First-principles data

compound; space group; case; functional; mean electron mass [electron masses]
SnGeSi2O8; Imm2; -1% biaxial strain in the (010) plane; r2SCAN; 0.34